Simulation summary

gas-phase silylation MgCp2 + SiH4 → Mg(SiH3)Cp + CpH
functional: transition-state theory with Eckart tunneling on ωB97M-V//ωB97X-D3(BJ)
remark: not checked against measurements
decadic logarithm of the reaction rate constant in cm³ per molecule per second at 100 °C in the high-pressure limit: -34.7
decadic logarithm of the reaction rate constant in cm³ per molecule per second at 200 °C in the high-pressure limit: -30.0
decadic logarithm of the reaction rate constant in cm³ per molecule per second at 300 °C in the high-pressure limit: -26.8
decadic logarithm of the reaction rate constant in cm³ per molecule per second at 400 °C in the high-pressure limit: -24.5

HfO₂ (Pca2₁, No. 29), native O interstitial (Oᵢ), M_tot = 1 μ_B at q = -1, M_tot = 0 μ_B at q = -2
functional: DD-r²SCAN
remark: one charge is never the lowest (negative U)
ΔQ (-1/-2): 3.64 amu^½ Å
maximum displacement of any atom between the q = -1 and q = -2 geometries: 0.28 Å

wurtzite GaN (P6₃mc, No. 186), Si interstitial defect (Siᵢ), in the q = +2 charge state
functional: r2SCAN meta-GGA
remark: its structure depends on the supercell's size
dNN(Si–N): 1.77 Å
Si–N stretching force constant for the nearest N atom: 13.7 eV/Å²
distance from Si to each of its 2nd to 3rd closest N neighbors: 1.79 Å
bond-stretching force constant between silicon and each of its 2nd to 3rd closest nitrogen atoms: 12.2 eV/Å²
dNN(Si–Ga): 2.21 Å
Si–Ga stretching force constant for the nearest Ga atom: 15.3 eV/Å²

reaction Al(acac)I2* → AlI2* + acac* on Al/Cu-terminated θ-CuAl2(101), acac: acetylacetonate
functional: harmonic transition-state theory on optB88-vdW//rev-vdW-DF2
remark: the same calculation in rev-vdW-DF2 missed its lab check on barriers; the path may rise further; a lower minimum than the products' lies just after the saddle; only an estimate, as no saddle converged
300 °C reverse rate constant per site at unit coverages, log10(k/s⁻¹): 11.9

a-In–Ga–Zn–O with cation ratio In:Ga:Zn = 2:3:1, In atom (bonded to 5 O and 1 H; to 6 O without the defect; 2.07 Å from the defect) at an O vacancy holding one H (charge +1; as H on metal; the missing O was bonded to 1 In, 2 Ga and 1 Zn; nearest metals Ga at 1.8 Å, Zn at 2.2 Å, In at 2.4 Å, Ga at 3.1 Å and Zn at 3.5 Å)
functional: r2SCAN meta-GGA
remark: such values missed their lab check, which had only other elements; a learned potential made the glass; includes a lasting rearrangement of the glass
QCC C_Q for In-115: 212 MHz
asymmetry parameter η of the electric field gradient tensor: 0.60

Ti at the Σ9 (221)[1-10] symmetric tilt grain boundary in bcc W, one solute atom per 0.90 nm²
functional: GGA-PBEsol
remark: only its sign in r2SCAN was checked against measurements
Rice-Wang ΔW_sep per solute, most favorable free-surface site on either side of the fracture (< 0 embrittling): -0.61 eV

zinc-blende CdTe, cadmium–tellurium divacancy (Vac_Cd–Vac_Te), ground-state configuration in each charge state
functional: r2SCAN meta-GGA
remark: not checked against measurements
relaxation volume of the defect with charge 0: -4.4 Å^3
strain derivative of the formation energy in charge state 0 under tensile biaxial strain in the (001) plane: 7 meV/%
rate of change of the formation energy with uniaxial-stress tensile strain along [110], q = 0, lowest value over orientations: -1 meV/%
maximum ∂E_form/∂ε over orientations, uniaxial tension along [110] with lateral relaxation, charge state 0: 8 meV/%

amorphous Al₂O₃ bearing 7.2 OH groups per square nanometer, N atom (in C8H25N4Zr; bonded to H, 2 C and Zr) of reacted Zr(NMe2)4 (turned into C8H25N4Zr (with H from the slab, on O)), at a coverage of 0.45/nm²
functional: HSE06 ΔSCF on r²SCAN+rVV10 geometries
remark: its lab check passed, but had no case like this; one small patch, and a learned potential made the glass; the surface is metastable, as it has a lower form; other products may be lower
EB(N 1s) (adsorbate-free surface E_vac = 0, calibrated to one experimental line): 404.49 eV

TaI₅(ads) → TaI₄(ads) + I(ads) on TaSi₂(101̄2) (Si termination, H precoverage 13.8 nm⁻²), periodic surface cell of 1.53 square nanometres
functional: RPBE//rev-vdW-DF2
remark: the surface itself rearranges; the layer rearranges into a higher form than its reference, and a lower one may exist; the reactant is unbound in this method, so this means little
activation energy (Ea) relative to the adsorbed reactant state: 1.30 eV

N(CH₃)₂ on Al/Rh-terminated RhAl(110) with 5.9 preadsorbed P atoms/nm², periodic surface cell of 1.01 square nanometres
functional: RPBE//rev-vdW-DF2
remark: the same calculation in rev-vdW-DF2 missed its lab check on clean surfaces; the surface itself rearranges
energy of formation from CH₄(g), NH₃(g) and H₂(g): 2.45 eV
E_ads − E_ads(clean surface), positive if weaker: -0.11 eV

reaction Ni(acac)2(g) + 2 SiH4(g) → NiSi2(s) + 2 CH2CCHCCH(g) + 3 H2(g) + 4 H2O(g), acac: acetylacetonate
functional: optB88-vdW//rev-vdW-DF2
remark: this method missed its lab check, putting depositions too far uphill
ΔE_elec of reaction: 6.57 eV
ΔG_rxn (200 °C, each gas at 1 bar): 1.75 eV
ΔG_rxn (300 °C, each gas at 1 bar): 0.83 eV
ΔG_rxn (400 °C, each gas at 1 bar): -0.11 eV

(465)-oriented Pt surface (Fm3̄m, No. 225), off-cut from (111), not reconstructed
functional: r²SCAN+rVV10 on rescaled PBEsol geometries
remark: not checked against measurements; run without spin, though a magnetic state lies lower
WF: 5.66 eV
experiment: Pt (Fm-3m): work function 5.3 eV (in vacuum)